First-principles data

bcc W Σ5 (210)[001] symmetrical tilt grain boundary with C impurity, ground-state interstitial site, Γ = 1/0.90 atoms/nm² / r²SCAN (remark: this method missed its lab check) / solute segregation energy, referenced to an interstitial site in bulk W (negative values favour segregation): -2.87 eV